{"formula": "silver diffusing along a symmetric Σ3 (112)[11̄0] tilt boundary in FCC rhodium", "xc": "GGA-PBEsol", "remark": "the same calculation in r2SCAN missed its lab check", "migration barrier of the pair of substitutional Ag and a vacancy on Rh sites (along [1-10]) [eV]": 1.29, "migration barrier of the pair of substitutional Ag and a vacancy on Rh sites (along [11-1]) [eV]": 1.48, "migration barrier of the Ag interstitial or interstitialcy (along [1-10]) [eV]": 1.02, "migration barrier of the Ag interstitial or interstitialcy (along [11-1]) [eV]": 1.06}